Calculated properties

r2SCAN+rVV10 run on Sr2CdUS5 (space group Cmc21) finished: μ_0M_s = 0.11 T
r2SCAN run on RhV12Si3 (space group Pmmm) finished: n(V 3d) per atom summed over filled states = 4.0, occupied V 3d band center relative to the Fermi level = -1.66 eV, n(Rh 4d) per atom summed over filled states = 8.2, occupied Rh 4d band center relative to the Fermi level = -3.85 eV, n(Si 3p) per atom summed over filled states = 3.2, occupied Si 3p band center relative to the Fermi level = -3.66 eV